CsF4Hg (C2/c) by r²SCAN => hole effective mass along [001] 4.2 mₑ, hole effective mass along b 5.7 mₑ
Ca(SCN)2·2H2O (Pnma) by r2SCAN+rVV10 => hole effective mass along b 0.78 mₑ, effective hole mass parallel to a 21 mₑ, hole effective mass along [001] 46 mₑ
Na2Ag3F8 (P-1) by r²SCAN => m*h (15° off [11−1]) 5.9 mₑ, m*h (24° off [1−11]) 29 mₑ, m*h (15° off [011]) 44 mₑ
Al2FeO8Te (Cmmm) by r2SCAN+U => effective hole mass parallel to a 1.3 mₑ, hole effective mass along b 1.6 mₑ, hole effective mass along [001] 1.9 mₑ
F6InSbZn (P3) by r2SCAN+rVV10 => effective hole mass parallel to the ab plane 2.9 mₑ, hole effective mass along [001] 2.7 mₑ
C5H6AgN3O3 (P1) by r2SCAN+rVV10 => hole band mass in a direction inclined at 3° to [100] 2.8 mₑ, effective mass of holes at 6° to the b-axis 25 mₑ
GeSe (Imm2) by r2SCAN+rVV10 => hole effective mass along b 0.21 mₑ, effective hole mass parallel to a 1.1 mₑ, hole effective mass along [001] 1.3 mₑ
Ag2CsO4V (I-42m) by r²SCAN => effective hole mass parallel to the ab plane 2.5 mₑ, hole effective mass along [001] 0.91 mₑ